First-principles data

Task: estimate the r2SCAN meta-GGA result for an H atom (neighbours Ga at 1.63 Å (which has 3 O), In at 2.03 Å (5 O); nearest O at 2.67 and 2.78 Å) at an O vacancy holding one H (charge +1; as H on metal; the missing O was bonded to 3 In and 1 Ga; nearest metals Ga at 1.7 Å, In at 2.2 Å, In at 2.5 Å, Ga at 3.3 Å and In at 3.4 Å) in indium gallium oxide (amorphous, 3 In per 1 Ga) (remark: such values missed their lab check, which had only other elements; a learned potential made the glass).
Answer: electric quadrupole coupling constant C_Q of the ²H nucleus 0.068 MHz and quadrupolar asymmetry parameter ηQ 0.33

Task: estimate the r2SCAN meta-GGA result for an H atom (neighbours Zn at 1.76 Å (which has 3 O), Zn at 1.83 Å (3 O), Zn at 1.93 Å (4 O); nearest O at 2.64 and 2.65 Å) at an O vacancy holding one H (charge +1; as H on metal; the missing O was bonded to 1 In and 3 Zn; nearest metals Zn at 1.9 Å, Zn at 1.9 Å, Zn at 1.9 Å, In at 2.4 Å and Zn at 3.4 Å) in amorphous In-Ga-Zn oxide (In:Ga:Zn = 1:1:4) (remark: such values missed their lab check, which had only other elements; a learned potential made the glass; the sign means little, as η is near 1).
Answer: electric quadrupole coupling constant C_Q of the ²H nucleus 0.035 MHz and quadrupolar asymmetry parameter ηQ 0.99

Task: estimate the LAK on r2SCAN geometries result for an H atom (neighbours Zn at 1.66 Å (which has 3 O), Zn at 1.69 Å (3 O); nearest O at 2.65 and 2.87 Å) at an O vacancy holding one H (charge +1; as H on metal; the missing O was bonded to 2 Ga and 2 Zn; nearest metals Zn at 1.6 Å, Zn at 2.2 Å, Ga at 2.3 Å, Ga at 2.6 Å and Ga at 3.5 Å) in amorphous InGaZnO4 (cooled at 3 K/ps) (remark: such values missed their lab check, which had only other elements; a learned potential made the glass).
Answer: electric quadrupole coupling constant C_Q of the ²H nucleus 0.050 MHz and quadrupolar asymmetry parameter ηQ 0.85

Q: What does LAK on r2SCAN geometries give for an H atom (of a hydroxyl; nearest O at 0.992 and 1.85 Å; its O has Zn at 1.97 Å (which has 4 O), In at 2.28 Å (6 O), In at 2.45 Å (6 O)) at interstitial H (charge -1; as a hydroxyl; nearest metals In at 2.6 Å, Zn at 2.6 Å, In at 2.7 Å, In at 2.8 Å and Zn at 2.9 Å) in non-crystalline In–Ga–Zn oxide with [In]:[Ga]:[Zn] = 10:1:1 (remark: such values missed their lab check, which had only other elements; a learned potential made the glass; it may ionize in a larger cell; metals trap two of the electrons, and in HSE06 such forms are almost never as stable as charge +1)?
A: The electric quadrupole coupling constant C_Q of the ²H nucleus is 0.214 MHz and the quadrupolar asymmetry parameter ηQ is 0.03.

Q: What does HSE06 on r2SCAN geometries give for an H atom (neighbours Zn at 1.61 Å (which has 4 O), In at 2.05 Å (5 O); nearest O at 2.49 and 2.54 Å) at an O vacancy holding one H (charge -1; as H on metal; the missing O was bonded to 3 In and 1 Zn; nearest metals In at 1.9 Å, In at 2.2 Å, In at 2.2 Å, In at 2.4 Å and Zn at 2.9 Å) in non-crystalline In–Ga–Zn oxide with [In]:[Ga]:[Zn] = 4:2:3 (remark: such values missed their lab check, which had only other elements; a learned potential made the glass; it may ionize in a larger cell; metals trap two of the electrons, and in HSE06 such forms are almost never as stable as charge +1)?
A: The electric quadrupole coupling constant C_Q of the ²H nucleus is 0.066 MHz and the quadrupolar asymmetry parameter ηQ is 0.12.

Task: estimate the LAK on r2SCAN geometries result for an H atom (of a hydroxyl; nearest O at 0.971 and 2.22 Å; its O has Zn at 2.08 Å (which has 4 O), In at 2.24 Å (6 O), In at 2.24 Å (5 O)) at interstitial H (charge -1; as a hydroxyl; nearest metals Zn at 2.4 Å, Zn at 2.4 Å, In at 2.6 Å, In at 2.7 Å and In at 2.9 Å) in non-crystalline In–Ga–Zn oxide with [In]:[Ga]:[Zn] = 3:1:2 (remark: such values missed their lab check, which had only other elements; a learned potential made the glass; the structure isn't a minimum in HSE06; it may ionize in a larger cell; metals trap two of the electrons, and in HSE06 such forms are almost never as stable as charge +1; includes a lasting rearrangement of the glass).
Answer: electric quadrupole coupling constant C_Q of the ²H nucleus 0.282 MHz and quadrupolar asymmetry parameter ηQ 0.04

Task: estimate the r2SCAN meta-GGA result for an H atom (of a hydroxyl; nearest O at 0.996 and 1.71 Å; its O has Zn at 2.10 Å (which has 4 O), In at 2.18 Å (6 O), In at 2.35 Å (5 O)) at interstitial H (charge +1; as a hydroxyl; nearest metals Zn at 2.2 Å, Zn at 2.5 Å, In at 2.6 Å, In at 2.8 Å and In at 2.8 Å) in amorphous In-Ga-Zn oxide (In:Ga:Zn = 1:1:2) (remark: such values missed their lab check, which had only other elements; a learned potential made the glass).
Answer: electric quadrupole coupling constant C_Q of the ²H nucleus 0.200 MHz and quadrupolar asymmetry parameter ηQ 0.07

Q: What does r2SCAN meta-GGA give for an H atom (of a hydroxyl; nearest O at 0.988 and 1.68 Å; its O has In at 2.12 Å (which has 6 O), In at 2.31 Å (6 O)) at interstitial H (charge -1; as a hydroxyl; nearest metals In at 2.6 Å, In at 2.6 Å, In at 2.8 Å, In at 2.9 Å and In at 3.0 Å) in In2O3 in the amorphous phase (remark: such values missed their lab check, which had only other elements; a learned potential made the glass; it may ionize in a larger cell; metals trap two of the electrons, and in HSE06 such forms are almost never as stable as charge +1; includes a lasting rearrangement of the glass)?
A: The electric quadrupole coupling constant C_Q of the ²H nucleus is 0.222 MHz and the quadrupolar asymmetry parameter ηQ is 0.02.

Q: What does r2SCAN meta-GGA give for an H atom (of a hydroxyl; nearest O at 0.976 and 2.00 Å; its O has Zn at 1.95 Å (which has 4 O), Zn at 2.00 Å (4 O), Zn at 2.33 Å (5 O)) at interstitial H (charge -1; as a hydroxyl; nearest metals Zn at 2.3 Å, Zn at 2.4 Å, Ga at 2.4 Å, Zn at 2.7 Å and Zn at 2.9 Å) in non-crystalline In–Ga–Zn oxide with [In]:[Ga]:[Zn] = 1:3:6 (remark: such values missed their lab check, which had only other elements; a learned potential made the glass; metals trap two of the electrons, and in HSE06 such forms are almost never as stable as charge +1)?
A: The electric quadrupole coupling constant C_Q of the ²H nucleus is 0.259 MHz and the quadrupolar asymmetry parameter ηQ is 0.04.

Q: What does r2SCAN meta-GGA give for an H atom (of a hydroxyl; nearest O at 1.022 and 1.47 Å; its O has Zn at 1.98 Å (which has 4 O), Zn at 2.00 Å (4 O), Zn at 2.09 Å (4 O)) at interstitial H (charge +1; as a hydroxyl; nearest metals Zn at 2.3 Å, Zn at 2.3 Å, Zn at 2.7 Å, Zn at 2.7 Å and Ga at 2.8 Å) in non-crystalline In–Ga–Zn oxide with [In]:[Ga]:[Zn] = 2:1:3 (remark: such values missed their lab check, which had only other elements; a learned potential made the glass)?
A: The electric quadrupole coupling constant C_Q of the ²H nucleus is 0.147 MHz and the quadrupolar asymmetry parameter ηQ is 0.08.

Q: What does LAK on r2SCAN geometries give for an H atom (neighbours In at 1.80 Å (which has 4 O), Zn at 1.98 Å (5 O); nearest O at 2.50 and 2.56 Å) at interstitial H (charge -1; as H on metal; nearest metals In at 1.8 Å, Zn at 2.0 Å, In at 2.8 Å, Ga at 2.9 Å and Zn at 3.2 Å) in non-crystalline In–Ga–Zn oxide with [In]:[Ga]:[Zn] = 1:3:2 (remark: such values missed their lab check, which had only other elements; a learned potential made the glass; usually not the lowest form at this charge)?
A: The electric quadrupole coupling constant C_Q of the ²H nucleus is 0.046 MHz and the quadrupolar asymmetry parameter ηQ is 0.45.

Task: estimate the HSE06 on r2SCAN geometries result for an H atom (neighbours Zn at 1.76 Å (which has 2 O), In at 1.98 Å (5 O); nearest O at 2.57 and 2.75 Å) at an O vacancy holding one H (charge -1; as H on metal; the missing O was bonded to 2 In and 2 Zn; nearest metals Zn at 1.5 Å, In at 2.1 Å, In at 2.2 Å, Zn at 2.4 Å and In at 3.4 Å) in non-crystalline In–Ga–Zn oxide with [In]:[Ga]:[Zn] = 2:1:1 (remark: such values missed their lab check, which had only other elements; a learned potential made the glass; it may ionize in a larger cell; metals trap two of the electrons, and in HSE06 such forms are almost never as stable as charge +1).
Answer: electric quadrupole coupling constant C_Q of the ²H nucleus -0.032 MHz and quadrupolar asymmetry parameter ηQ 0.86

Q: What does r2SCAN meta-GGA give for an H atom (of a hydroxyl; nearest O at 0.990 and 1.74 Å; its O has Zn at 2.03 Å (which has 5 O), In at 2.10 Å (5 O), Zn at 2.32 Å (6 O)) at an O vacancy holding two H (charge +2; as one H on metal and a hydroxyl; the missing O was bonded to 3 In and 1 Ga; nearest metals Ga at 1.8 Å, In at 2.3 Å, In at 2.5 Å, In at 2.5 Å and Ga at 3.6 Å) in non-crystalline In–Ga–Zn oxide with [In]:[Ga]:[Zn] = 2:1:2 (remark: such values missed their lab check, which had only other elements; a learned potential made the glass)?
A: The electric quadrupole coupling constant C_Q of the ²H nucleus is 0.215 MHz and the quadrupolar asymmetry parameter ηQ is 0.05.

Task: estimate the HSE06 on r2SCAN geometries result for an H atom (of a hydroxyl; nearest O at 0.970 and 1.96 Å; its O has Zn at 2.06 Å (which has 5 O), Ga at 2.11 Å (5 O), In at 2.49 Å (6 O)) at interstitial H (charge -1; as a hydroxyl; nearest metals Zn at 2.5 Å, Ga at 2.5 Å, In at 2.7 Å, In at 2.8 Å and Ga at 3.0 Å) in non-crystalline In–Ga–Zn oxide with [In]:[Ga]:[Zn] = 3:2:1 (remark: such values missed their lab check, which had only other elements; a learned potential made the glass; metals trap two of the electrons, and in HSE06 such forms are almost never as stable as charge +1).
Answer: electric quadrupole coupling constant C_Q of the ²H nucleus 0.277 MHz and quadrupolar asymmetry parameter ηQ 0.06

Q: What does r2SCAN meta-GGA give for an H atom (of a hydroxyl; nearest O at 1.003 and 1.57 Å; its O has Ga at 1.85 Å (which has 4 O), In at 2.11 Å (6 O)) at interstitial H (charge +1; as a hydroxyl; nearest metals Ga at 2.5 Å, Ga at 2.5 Å, In at 2.6 Å, Ga at 2.9 Å and Ga at 3.3 Å) in non-crystalline In–Ga–Zn oxide with [In]:[Ga]:[Zn] = 1:2:1 (remark: such values missed their lab check, which had only other elements; a learned potential made the glass)?
A: The electric quadrupole coupling constant C_Q of the ²H nucleus is 0.183 MHz and the quadrupolar asymmetry parameter ηQ is 0.07.

Task: estimate the LAK on r2SCAN geometries result for an H atom (of a hydroxyl; nearest O at 0.967 and 2.44 Å; its O has Zn at 1.96 Å (which has 4 O), Zn at 1.97 Å (4 O)) at interstitial H (charge -1; as a hydroxyl; nearest metals Zn at 2.4 Å, Zn at 2.4 Å, Zn at 2.6 Å, Zn at 2.8 Å and Zn at 2.9 Å) in indium zinc oxide (amorphous, 1 In per 5 Zn) (remark: such values missed their lab check, which had only other elements; a learned potential made the glass; it may ionize in a larger cell; metals trap two of the electrons, and in HSE06 such forms are almost never as stable as charge +1; includes a lasting rearrangement of the glass).
Answer: electric quadrupole coupling constant C_Q of the ²H nucleus 0.301 MHz and quadrupolar asymmetry parameter ηQ 0.03

Task: estimate the LAK on r2SCAN geometries result for an H atom (of a hydroxyl; nearest O at 0.978 and 1.74 Å; its O has Ga at 1.92 Å (which has 5 O), In at 2.27 Å (6 O)) at interstitial H (charge -1; as a hydroxyl; nearest metals Ga at 2.3 Å, Ga at 2.6 Å, Ga at 2.7 Å, In at 2.8 Å and Ga at 3.1 Å) in amorphous In-Ga oxide (In:Ga = 1:2) (remark: such values missed their lab check, which had only other elements; a learned potential made the glass; metals trap two of the electrons, and in HSE06 such forms are almost never as stable as charge +1; includes a lasting rearrangement of the glass).
Answer: electric quadrupole coupling constant C_Q of the ²H nucleus 0.245 MHz and quadrupolar asymmetry parameter ηQ 0.11

Q: What does LAK on r2SCAN geometries give for an H atom (neighbours Ga at 1.52 Å (which has 4 O); nearest O at 2.40 and 2.55 Å) at an O vacancy holding one H (charge -1; as H on metal; the missing O was bonded to 3 Ga; nearest metals Ga at 1.6 Å, Ga at 1.6 Å, Ga at 2.1 Å, Ga at 3.3 Å and Ga at 3.4 Å) in amorphous Ga2O3 (remark: such values missed their lab check, which had only other elements; a learned potential made the glass; metals trap two of the electrons, and in HSE06 such forms are almost never as stable as charge +1)?
A: The electric quadrupole coupling constant C_Q of the ²H nucleus is 0.092 MHz and the quadrupolar asymmetry parameter ηQ is 0.06.

Q: What does HSE06 on r2SCAN geometries give for an H atom (neighbours Zn at 1.86 Å (which has 4 O), In at 1.98 Å (4 O), In at 2.23 Å (6 O); nearest O at 2.44 and 2.57 Å) at interstitial H (charge -1; as H on metal; nearest metals Zn at 1.9 Å, In at 2.0 Å, In at 2.2 Å, Zn at 3.2 Å and Ga at 3.3 Å) in non-crystalline In–Ga–Zn oxide with [In]:[Ga]:[Zn] = 5:1:6 (remark: such values missed their lab check, which had only other elements; a learned potential made the glass; usually not the lowest form at this charge)?
A: The electric quadrupole coupling constant C_Q of the ²H nucleus is 0.040 MHz and the quadrupolar asymmetry parameter ηQ is 0.66.

Task: estimate the LAK on r2SCAN geometries result for an H atom (neighbours In at 1.82 Å (which has 4 O), In at 2.10 Å (5 O); nearest O at 2.67 and 2.69 Å) at an O vacancy holding two H (charge 0; as two H on metals; the missing O was bonded to 3 In and 1 Zn; nearest metals In at 2.1 Å, In at 2.1 Å, In at 2.1 Å, In at 3.3 Å and In at 3.8 Å) in amorphous In-Ga-Zn oxide (In:Ga:Zn = 4:1:1) (remark: such values missed their lab check, which had only other elements; a learned potential made the glass; includes a lasting rearrangement of the glass).
Answer: electric quadrupole coupling constant C_Q of the ²H nucleus 0.041 MHz and quadrupolar asymmetry parameter ηQ 0.60

Q: What does r2SCAN meta-GGA give for an H atom (of a hydroxyl; nearest O at 0.985 and 1.86 Å; its O has Zn at 2.05 Å (which has 4 O), Zn at 2.06 Å (4 O), Zn at 2.08 Å (5 O)) at interstitial H (charge +1; as a hydroxyl; nearest metals Zn at 2.5 Å, Zn at 2.5 Å, Zn at 2.6 Å, Zn at 2.6 Å and Zn at 2.6 Å) in indium zinc oxide (amorphous, 1 In per 3 Zn) (remark: such values missed their lab check, which had only other elements; a learned potential made the glass; includes a lasting rearrangement of the glass)?
A: The electric quadrupole coupling constant C_Q of the ²H nucleus is 0.235 MHz and the quadrupolar asymmetry parameter ηQ is 0.07.

Task: estimate the r2SCAN meta-GGA result for an H atom (neighbours Zn at 1.85 Å (which has 3 O), In at 1.89 Å (4 O), In at 2.21 Å (5 O); nearest O at 2.70 and 2.74 Å) at an O vacancy holding two H (charge +2; as one H on metal and a hydroxyl; the missing O was bonded to 2 In and 2 Zn; nearest metals Zn at 1.9 Å, In at 2.0 Å, In at 2.3 Å, Zn at 3.0 Å and Zn at 3.5 Å) in indium zinc oxide (amorphous, 1 In per 2 Zn) (remark: such values missed their lab check, which had only other elements; a learned potential made the glass).
Answer: electric quadrupole coupling constant C_Q of the ²H nucleus 0.039 MHz and quadrupolar asymmetry parameter ηQ 0.72

Task: estimate the r2SCAN meta-GGA result for an H atom (neighbours In at 1.85 Å (which has 5 O); nearest O at 2.54 and 2.59 Å) at interstitial H (charge -1; as H on metal; nearest metals In at 1.9 Å, Ga at 2.4 Å, In at 2.6 Å, Ga at 2.9 Å and In at 3.0 Å) in amorphous In-Ga oxide (In:Ga = 2:1) (remark: such values missed their lab check, which had only other elements; a learned potential made the glass; usually not the lowest form at this charge).
Answer: electric quadrupole coupling constant C_Q of the ²H nucleus 0.043 MHz and quadrupolar asymmetry parameter ηQ 0.15

Q: What does HSE06 on r2SCAN geometries give for an H atom (neighbours In at 1.85 Å (which has 4 O), In at 1.97 Å (3 O); nearest O at 2.43 and 2.56 Å) at an O vacancy holding one H (charge -1; as H on metal; the missing O was bonded to 3 In; nearest metals In at 1.5 Å, In at 2.1 Å, In at 2.4 Å, Zn at 2.4 Å and In at 3.6 Å) in indium zinc oxide (amorphous, 2 In per 1 Zn) (remark: such values missed their lab check, which had only other elements; a learned potential made the glass; it may ionize in a larger cell; metals trap two of the electrons, and in HSE06 such forms are almost never as stable as charge +1; includes a lasting rearrangement of the glass)?
A: The electric quadrupole coupling constant C_Q of the ²H nucleus is 0.054 MHz and the quadrupolar asymmetry parameter ηQ is 0.33.

Q: What does LAK on r2SCAN geometries give for an H atom (of a hydroxyl; nearest O at 0.979 and 2.12 Å; its O has Ga at 2.02 Å (which has 5 O), Zn at 2.07 Å (4 O), In at 2.48 Å (6 O)) at interstitial H (charge +1; as a hydroxyl; nearest metals Ga at 2.5 Å, Zn at 2.6 Å, In at 2.8 Å, In at 2.8 Å and In at 3.0 Å) in amorphous In-Ga-Zn oxide (In:Ga:Zn = 2:2:1) (remark: such values missed their lab check, which had only other elements; a learned potential made the glass)?
A: The electric quadrupole coupling constant C_Q of the ²H nucleus is 0.258 MHz and the quadrupolar asymmetry parameter ηQ is 0.07.